Computed values

lone Au adatom at a square-microfaceted A step on Cu(111) by RPBE → total-energy difference, adatom at the base of the step minus adatom on the terrace -0.423 eV